DFT results

HSE06 on r2SCAN geometries gives Mg on Ga's site at the perfect basal screw dislocation in hexagonal gallium(III) nitride (#186) (Burgers vector 1/3⟨11-20⟩, line along ⟨11-20⟩, core structure: shuffle set, in the middle of a six-membered ring, one defect per 12.7 Å of line) (remark: not checked against measurements) a stable q (core site, E<sub>F</sub> − E<sub>V</sub> = E<sub>g</sub>/2) of -1 e, a most stable charge state in the bulk with the Fermi level at mid-gap of -1 e and a (0/-1) transition level above the bulk valence band maximum for the defect at the dislocation core of 0.42 eV.

r2SCAN+rVV10 gives the reaction N-H* + HfCp2Cl2 → N-Hf(C5H5)2Cl* + HCl (HfCp2Cl2 = dichlorobis(cyclopentadienyl)hafnium) at a full inhibitor layer of acetic acid (bound by AcOH + NH2* → C2H3O2* + NH3; 4.3 per nm²), less one molecule per cell, on amorphous Si<sub>3</sub>N<sub>4</sub> with 4.3×10¹⁴ cm⁻² NH<sub>2</sub> and 4.3×10¹⁴ cm⁻² NH (lateral cell area: 1.16 nm²) (remark: not checked against measurements; its edge-sharing tetrahedra may be unusually reactive; one patch of a glass that a learned potential made; the slab has a lower form) an E<sub>TS</sub> relative to the separated reactants of 2.00 eV, an E<sub>TS</sub> − E<sub>IS</sub>, with the adsorbed state as initial state (IS) of 3.05 eV, an E<sub>TS</sub>(inhibited) − E<sub>TS</sub>(uninhibited), each at its best site of 2.01 eV and an E(separated products) − E(separated reactants) of 0.94 eV.

scalar-relativistic r2SCAN predicts that the gallium–technetium neutral-atom pair in isolation (unrestricted formalism, lowest electronic state obtained) has a ⟨S²⟩ value at R = 1.3 Å of 2.01, a ⟨S²⟩ value at R = 1.4 Å of 2.01, a ⟨S²⟩ value at R = 1.5 Å of 6.04, a ⟨S²⟩ value at R = 1.6 Å of 6.05, a ⟨S²⟩ value at R = 1.8 Å of 6.08 and a ⟨S²⟩ value at R = 2 Å of 6.15.

LAK + Boltzmann transport with a constant relaxation time predicts that antiperovskite Y<sub>3</sub>TlC (at the r2SCAN equilibrium geometry) (remark: the same calculation in r2SCAN missed its lab check on Hall coefficients for a constant mean free path; its Fermi surface is small, so slight doping could change this greatly) has a normal Hall coefficient at 295 K (low field, negative for n-type conduction) of -229 ×10⁻¹⁰ m³/C.

B2GP-PLYP-D3(BJ)//ωB97X-D3(BJ) gives electron-impact cracking of CHClI gas to CHI⁺ + Cl + 2e⁻ (remark: not checked against measurements) a thermochemical threshold at 0 K of 12.19 eV.

r2SCAN on r2SCAN+rVV10 geometries predicts that a C atom (bonded to 2 H, O and C) of gaseous butanol (BuOH) (free molecule) has a ground-state q<sub>Bader</sub>(C) of 0.54 e and a q<sub>Bader</sub>(C) with the core hole (hole charge included) of -0.54 e.

DFT-r2SCAN gives interstitial oxygen in the (112)[1-10] symmetrical tilt boundary of θ-phase CuAl<sub>2</sub> (areal solute density 1.21 atoms/nm²) (remark: may include another fault beside the boundary; a lower structure may exist) a minimum O-Al internuclear distance of 1.77 angstrom and a dilation normal to the GB plane relative to the clean GB of 0.06 angstrom.

ωB97X-D3(BJ) gives gaseous NBr3⁻ (doublet, anion of: nitrogen tribromide) a shortest centre–ligand N–Br bond distance of 1.885 angstrom, a longest centre–ligand distance r<sub>max</sub>(N–Br) of 2.612 angstrom, a smallest bromine–nitrogen–bromine angle of 104 degrees and a widest angle at nitrogen between two N–Br bonds of 108 degrees.